First-principles data

formula; space group; system; functional; work function [eV]
Nb2AsP; Imm2; (010) surface, 5.1 Å film; DFT-r2SCAN; 4.45
Rh; -; (0001) film, about 11 Å thick; DFT-PBEsol; 5.37
W2MoSi6 (tungsten molybdenum silicide); C222; (001) facet, 19.9 Å film; DFT-PBE; 4.24
PtNiGeSi; P21/m; (010) facet, 7.1 Å film; DFT-PBE; 4.69